Formula & Case & Method & Remark & Result \\
\hline
fcc Cu(111) / bcc W(110) junction & listed bottom to top, common cell with 10:8 surface unit cells, peak strain 1.2%, successive crystals' close-packed directions rotated 6° & DFT-r2SCAN & an idealized interface & vertical distance between the facing atomic planes of Cu below and W above 2.24 Å; shortest Cu–W bond length at the Cu(bottom)/W(top) interface 2.62 Å \\
hcp Ru(0001) / 7 atomic planes of hcp Ti(0001) / hcp Ru(0001) junction & stack listed bottom to top, 16:13:16 surface unit cells, maximum strain 1.5%, twist between close-packed rows of successive crystals 14° then 14° & DFT-r2SCAN & an idealized interface & Ti–Ru interlayer distance (Ru on top) 2.15 Å; shortest interatomic distance between the Ti layer and the Ru above it 2.32 Å \\
bcc Mo(110) / C11b MoSi2(110) junction & listed bottom to top, common cell with 10:4 surface unit cells, peak strain 0.7%, successive crystals' close-packed directions rotated 4° & DFT-r2SCAN & an idealized interface & interlayer spacing between the lower Mo and the upper MoSi2 2.31 Å; shortest interfacial Mo–Si bond length, lower Mo to upper MoSi2 2.59 Å; shortest Mo-Mo distance (between the lower Mo and the upper MoSi2) 2.72 Å \\
fcc Ir(111) / 1 atomic plane of hcp Ru(0001) / fcc Ir(111) junction & listed from the bottom up, strained by up to 0.4%, close-packed rows parallel, the two leads twinned & DFT-r2SCAN & an idealized interface & layer spacing where the lower iridium meets the ruthenium 2.16 Å; minimum interatomic distance d_min(Ir–Ru) across the Ir(bottom)/Ru interface 2.67 Å \\
Al-terminated θ-CuAl2(110) / 6 atomic planes of rock-salt TiN(001) / Al-terminated θ-CuAl2(110) junction & stack listed bottom to top, 5:12:5 surface unit cells, maximum strain 2.8%, twist between close-packed rows of successive crystals 16° then 16° & DFT-r2SCAN & an idealized interface; a lower structure may exist & interlayer distance between TiN and the upper CuAl2 2.19 Å; shortest N-Al contact at the top CuAl2-on-TiN interface 1.86 Å; shortest N-Cu contact at the top CuAl2-on-TiN interface 1.95 Å; shortest Ti-Al contact at the top CuAl2-on-TiN interface 2.73 Å; shortest Ti-Cu contact at the top CuAl2-on-TiN interface 2.67 Å \\
the hcp Ru(0001) / 4 atomic planes of rock-salt TaN(001) / hcp Ru(0001) junction & listed from the bottom up, matched at 15:10:15 surface cells, strained by up to 1.8%, each crystal's close-packed rows turned from the last one's by 4° then 4° & DFT-r2SCAN & an idealized interface & interlayer gap between the lower Ru and the TaN 2.51 Å; shortest Ru-N contact at the bottom TaN-on-Ru interface 2.30 Å; shortest Ru-Ta contact at the bottom TaN-on-Ru interface 2.45 Å \\
N-terminated rock-salt TaN(111) / bcc W(110) junction & listed bottom to top, common cell with 5:6 surface unit cells, peak strain 1%, successive crystals' close-packed directions rotated 19° & DFT-r2SCAN & an idealized interface & interlayer spacing (between the lower TaN and the upper W) 1.73 Å; minimum N-W distance between the bottom TaN layer and the top W layer 2.04 Å; minimum Ta-W distance between the bottom TaN layer and the top W layer 2.76 Å \\
bcc W(110) / C2/m CuAl(010) junction & listed bottom to top, common cell with 19:2 surface unit cells, peak strain 0.4%, successive crystals' close-packed directions rotated 2° & DFT-r2SCAN & an idealized interface & interlayer spacing between the lower W and the upper CuAl 2.25 Å; shortest interfacial W–Al bond length, lower W to upper CuAl 2.62 Å; shortest interfacial W–Cu bond length, lower W to upper CuAl 2.60 Å \\